First-principles data

intermetallic Sr3CaZn8 in #160
functional: DFT-r2SCAN
optical dielectric constant (real part, 633 nm): -15
imaginary part of the dielectric function at 633 nm: 7.4

Ca2Ag6Sn in C2/m
functional: DFT-r2SCAN
optical dielectric constant (real part, 633 nm): -13
imaginary part of the dielectric function at 633 nm: 16

D03 Fe3Co in #225
functional: DFT-r2SCAN
optical dielectric constant (real part, 633 nm): -1.9
imaginary part of the dielectric function at 633 nm: 22

Ti2CuGa in P4/mmm
functional: DFT-r2SCAN
optical dielectric constant (real part, 633 nm): 2.0
imaginary part of the dielectric function at 633 nm: 16

YPd5Si in P4/mmm
functional: DFT-r2SCAN
optical dielectric constant (real part, 633 nm): 9.1
imaginary part of the dielectric function at 633 nm: 25

neodymium platinum boride NdPt2B in #180
functional: DFT-r2SCAN
optical dielectric constant (real part, 633 nm): -0.87
imaginary part of the dielectric function at 633 nm: 19

intermetallic MgPdSn2 in #63
functional: DFT-r2SCAN
optical dielectric constant (real part, 633 nm): -8.6
imaginary part of the dielectric function at 633 nm: 24

bismuth copper selenide BiCu2Se3 in #12
functional: r2SCAN+rVV10
optical dielectric constant (real part, 633 nm): 14
imaginary part of the dielectric function at 633 nm: 7.6

Mg2Cu4Al3 in Cmce
functional: DFT-r2SCAN
optical dielectric constant (real part, 633 nm): -11
imaginary part of the dielectric function at 633 nm: 13

Mg2Rh2IrZn5 in P4/mbm
functional: DFT-r2SCAN
optical dielectric constant (real part, 633 nm): 4.5
imaginary part of the dielectric function at 633 nm: 12

Pt3In in P63/mmc
functional: DFT-r2SCAN
optical dielectric constant (real part, 633 nm): -0.70
imaginary part of the dielectric function at 633 nm: 26

ytterbium manganese germanide YbMn2Ge2 in #139
functional: DFT-r2SCAN
optical dielectric constant (real part, 633 nm): 17
imaginary part of the dielectric function at 633 nm: 17